Pca2_1 Hf₀.₅Zr₀.₅O₂ (011) slab in vacuum (8 cation layers), polar axis c, Hf and Zr in alternate planes, at +3% biaxial strain, with 1 × (OH⁻ added on the positive face and H⁺ added on the negative face) per 40 Å² cell | LDA on r2SCAN+rVV10 geometries (remark: not checked against measurements; sensitive to the arrangement of H) | vacuum level step across the film (positive-polarization side minus negative-polarization side): 1.56 eV
isolated GaN(0001) slab of 4 cation planes built from the P6_3mc wurtzite phase, 2×2 in-plane supercell, A = 35 Å², 3 OH⁻ added to the positive termination and an equal number of H⁺ to the negative one | PBEsol on r2SCAN+rVV10 geometries (remark: not checked against measurements; sensitive to the arrangement of H) | vacuum level step across the film (positive-polarization side minus negative-polarization side): 0.69 eV
Pca2_1 ZrO₂ (011) slab in vacuum (8 cation layers), c as polar axis, positive polar surface functionalized with OH⁻ and negative one with H⁺, areal density 2 per 38 Å² each | HSE06 on r2SCAN+rVV10 geometries (remark: not checked against measurements; sensitive to the arrangement of H) | vacuum level step across the film (positive-polarization side minus negative-polarization side): 0.62 eV
Pca2_1 HfO₂ (101) slab in vacuum (4 cation layers), polar axis along c, 3 H₂O adsorbed on each surface and 1 H⁺ transferred from the positive to the negative surface per 36 Å² cell | r2SCAN+rVV10 (remark: not checked against measurements; sensitive to the arrangement of H) | vacuum level step across the film (positive-polarization side minus negative-polarization side): 1.15 eV | ionization potential change ΔI compared with the bare slab (bulk valence band top to vacuum level, both faces averaged): -0.27 eV
isolated AlN(0001) slab of 6 cation planes built from the P6_3mc wurtzite phase, 2×2 in-plane supercell, A = 33 Å², 3 NH₂⁻ added to the positive termination and an equal number of H⁺ to the negative one | PBEsol on r2SCAN+rVV10 geometries (remark: not checked against measurements; sensitive to the arrangement of H) | vacuum level step across the film (positive-polarization side minus negative-polarization side): 1.48 eV